Computed values

HSE06 on r2SCAN geometries predicts that an O atom (neighbours Zn at 1.86 Å (which has 3 O), Ga at 1.93 Å (4 O), Ga at 1.98 Å (5 O); 3.73 Å from the defect) at an O vacancy (charge +2; the missing O was bonded to 2 In and 1 Zn; nearest metals In at 2.5 Å, Zn at 2.6 Å, In at 2.7 Å, Ga at 3.3 Å and Ga at 3.6 Å) in low-density a-InGaZnO4 model with ρ = 4.75 g·cm⁻³ (remark: such values missed their lab check; a learned potential made the glass; the structure isn't a minimum in HSE06; includes a lasting rearrangement of the glass) has an oxygen-17 quadrupolar coupling C_Q of 4.70 MHz and a quadrupolar asymmetry of 0.29.